Calculated properties

hybrid DFT (HSE06) gives the oxygen vacancy with added hydrogen and fluorine near the interface between amorphous SiO2 and amorphous InGaZnO4 (model 2) (6.6 Å into the amorphous InGaZnO4 from interface 1) (remark: one site in one model; not checked against measurements) a binding energy (positive if bound) relative to a free H atom and a free F atom (charge 0 before and after) of 7.44 eV and a binding energy (positive if bound) relative to a free H atom and a free F atom (Fermi level at the CBM of amorphous InGaZnO4) of 8.04 eV.

DFT (r2SCAN) predicts that a vacant O site with H and F introduced, near the interface of amorphous Al2O3 on amorphous InGaZnO4 (1.5 Å into the amorphous InGaZnO4 from interface 1) (remark: one site in one model; a nearby site is lower; a lower state of another sort isn't counted; a lower structure may be missing; not checked against measurements) has a binding energy (positive if bound) relative to a free H atom and a free F atom (charge +2 before and after) of 8.65 eV, a binding energy (positive if bound) relative to a free H atom and a free F atom (Fermi level at the VBM of amorphous InGaZnO4) of 8.65 eV, a binding energy (positive if bound) relative to a free H atom and a free F atom (Fermi level at mid-gap of amorphous InGaZnO4) of 8.65 eV and a binding energy (positive if bound) relative to a free H atom and a free F atom (Fermi level at the CBM of amorphous InGaZnO4) of 8.65 eV.